Computed values

single rhodium adatom at a close-packed step of Pt(100) by transition-state theory on PBEsol with r²SCAN+rVV10's prefactor (remark: the same calculation in r2SCAN+rVV10 missed its lab check on barriers; functionals disagree on its spin) => rate per path of hopping along the step's foot (25 °C) 0.028 s⁻¹, rate per path of hopping along the step's foot (100 °C) 20 s⁻¹, rate per path of hopping along the step's foot (250 °C) 35000 s⁻¹, rate per path of hopping along the step's foot (400 °C) 2.2e+06 s⁻¹